DFT results

According to r2SCAN, Ca2Rh (Fm-3m, cubic) (remark: without LO-TO splitting) has a highest-frequency Γ mode without LO–TO splitting of 200 cm⁻¹. According to PBEsol, AlB2-type titanium diboride (P6/mmm, hexagonal) (uniaxial strain ∥ [11-20]: -1.5%) (remark: without LO-TO splitting) has a highest-frequency Γ mode without LO–TO splitting of 946 cm⁻¹.